Compound & Space group & Case & Functional & Remark & Result \\
\hline
gaseous Ru(PMe3) & - & name: (trimethylphosphine)ruthenium & ωB97M-V//ωB97X-D3(BJ) & not checked against measurements; unsure, as CCSD(T) disagrees; spin-contaminated & EA_adiab 0.24 eV \\
Mn adatom on a free-standing 1T-HfSe$_2$ monolayer containing a single top-layer Se vacancy & - & adsorbed from above, 47-atom sheet supercell & HSE06+rVV10 on r2SCAN+rVV10 geometries & the spin state depends on the k-mesh & highest occupied eigenvalue aligned to the electrostatic vacuum potential on the atom's side -4.87 eV; E$_{LUMO}$ vs. vacuum level on the side with the atom -4.56 eV \\
Zr2Ni3Si4 & Cmce & axes a < c < b & r2SCAN & - & lattice constant a 5.179 Å; lattice constant b 13.700 Å; c-axis lattice parameter 6.861 Å \\
CHCHC adsorbed on the Ru (10$\bar{1}$1) facet & - & - & rev-vdW-DF2 & this method missed its lab check & formation energy relative to CH$_4$(g) and H$_2$(g) 2.12 eV \\
shorted ZrO$_2$ FeCAP (Pca21 phase, (001) orientation) with WSi$_2$(110) on both sides & - & 8 cation planes thick, tetragonal WSi2 strained to fit the film, abrupt single-domain model, polarization counted from cubic fluorite, planes counted from the interface that the polarization points away from & r2SCAN+rVV10 & not checked against measurements; the electrode is strained by up to 7.2% & PDOS of cation plane 7 at the Fermi level 0.0035 per eV per cation; PDOS of cation plane 8 at the Fermi level 0.083 per eV per cation \\
monoclinic ZrO$_2$($\bar{1}$11), hydroxylated (4.5 bridging OH per nm²) & - & reaction [C5H13O2Si]* + Ru(tmm)(CO)3 → [C5H13O2Si]Ru(tmm)(CO)2* + CO (Ru(tmm)(CO)3 = tricarbonyl(trimethylenemethane)ruthenium) at a full inhibitor layer of trimethoxy(propyl)silane (bound by Si(nPr)(OMe)3 + H* → SiC5H13O2* + CH4O; 2.3 per nm²), 10 Pa gas pressure, 1.33 nm² cell & transition-state theory on r2SCAN+rVV10 & not checked against measurements; from a constrained structure, not a true saddle; with estimated vibrations & log10(ν / s⁻¹) of the reaction out of the adsorbed state at 250 °C 13.2; decadic logarithm of the rate coefficient in s⁻¹ for reaction out of the adsorbed state at 250 °C -30.1 \\
the aqueous cleavage of the Si-Si bond of SiH2-SiH2 in the ring SiH2(SiH2)3 (a cluster model of amorphous silicon) by water & - & 3 further explicit waters, in pure water, direct path with no adduct & ωB97M-V/SMD//B3LYP-D4 & this method missed its lab check; the change with temperature is unreliable & effective activation Gibbs energy at 80 °C (maximum rise above the lowest preceding minimum, reactants included) 97.0 kJ/mol; common logarithm of the transition-state theory (TST) rate per bond per second in pure water at 80 °C -1.5; effective activation Gibbs energy at 160 °C (maximum rise above the lowest preceding minimum, reactants included) 108.5 kJ/mol; common logarithm of the transition-state theory (TST) rate per bond per second in pure water at 160 °C -0.1 \\
m-HfO$_2$ ($\bar{1}$01) slab in vacuum (P21/c, 12 cation layers) & - & unpassivated & one-shot HSE06 on r2SCAN+rVV10 orbitals and geometries & not checked against measurements; the k-mesh can miss a band edge & depth of the bulk conduction band minimum below the mean vacuum level of the two faces 1.97 eV \\
Si(110), with one H on each top Si atom & - & etch step (*Si)(*SiH)2Si(OH) + H2O(g) + H2O(g) → (*Si)(*SiH)Si(OH)2 + *SiH2 + H2O(g) (H2O breaking the Si-Si chain bond, with a second H2O as the proton's relay), 1.25 nm² cell & r2SCAN+rVV10 & - & change in outward dipole moment per cell from the initial surface to the transition state 0.36 e Å; change in outward dipole moment per cell after the reaction step and removal of any gaseous product, relative to the surface before the step 0.12 e Å \\
a stack of α-In2Se3-type In2S3 (fourfold side down), α-In2Se3-type In2S3 (fourfold side down) and α-In2Se3-type In2S3 (fourfold side up) (bottom to top) in AbBcA BcCaB CbAaC stacking & - & sites lettered from the bottom, anions in capitals & r2SCAN+rVV10 & not checked against measurements; rough, as the gap is nearly or fully closed & electrostatic potential offset of layer 2 relative to layer 1 (averaged over each layer's atoms, layers labelled from the bottom) -1490.9 mV; upward e⁻ transfer (layer 1 → layer 2) -3.41 ×10¹² cm⁻²; electrostatic potential offset of layer 3 relative to layer 2 (averaged over each layer's atoms, layers labelled from the bottom) 28.4 mV; upward e⁻ transfer (layer 2 → layer 3) -1.23 ×10¹² cm⁻² \\
wurtzite GaN & P63mc & Be on Ga's site, net spin 1 μB at charge 0 and 0 μB at charge -1 & DD-r2SCAN & this level is far from its measurements & mass-weighted atomic displacement between the relaxed 0 and -1 charge states 2.85 amu^½ Å; maximum displacement of any atom between the q = 0 and q = -1 geometries 0.46 Å \\
an isolated pair of neutral He and B atoms & - & lowest electronic state found & scalar-relativistic r2SCAN & - & HOMO level at 0.05 Å separation -9.14 eV; HOMO level at 0.07 Å separation -9.23 eV; HOMO level at 0.1 Å separation -9.24 eV; HOMO level at 0.125 Å separation -8.35 eV; HOMO level at 0.15 Å separation -8.01 eV; HOMO level at 0.2 Å separation -7.40 eV \\
amorphous oxide with a metal composition of In:Ga:Zn = 2:1:1 & - & Zn atom (bonded to 4 O; 3.34 Å from the defect) at an O vacancy (charge +2; the missing O was bonded to 1 In, 2 Ga and 1 Zn; nearest metals Ga at 2.1 Å, Ga at 2.2 Å, In at 2.7 Å, Ga at 3.0 Å and Zn at 3.1 Å) & r2SCAN & not checked against measurements; a learned potential made the glass; includes a lasting rearrangement of the glass; without the cell's charged background, about 0.2 eV higher per unit of positive charge; with the core hole its sign may differ & initial-state Zn 1s core-level shift (CLS) from the mean Zn binding energy in the defect-free film -0.39 eV; initial-state Zn 1s core-level shift (CLS) from the same atom's binding energy in the pristine structure 0.07 eV \\
a 2-atom Rh cluster on monolayer h-BN & - & lowest form found, unreacted with the surface & HSE06+D3(BJ)//r2SCAN+rVV10 & the same calculation in r2SCAN+rVV10 missed its lab check & average adatom–adatom binding energy per atom of the cluster, isolated-adatom reference (positive = attractive) 0.61 eV; adatom detachment energy (one atom, final state an isolated adatom) 1.22 eV; E$_b$/n relative to isolated gas-phase atoms (positive = bound) 1.50 eV \\
dissociative ionization of gas-phase SiH$_2$FCl by electron impact to give SiHFCl⁺ + H + 2e⁻ & - & - & CCSD(T)//ωB97X-D3(BJ) & not checked against measurements & thermochemical threshold at 0 K 12.02 eV \\
sphalerite-type AlN with 4.17% Ti occupancy of the cation sites and 4.17% C occupancy of the anion sites & - & stress-free, Al$_{46}$Ti$_2$C$_2$N$_{46}$ SQS supercell, one configuration & r2SCAN & the same calculation in HSE06 missed its lab check & calculated bandgap (counting any defect levels) 3.33 eV \\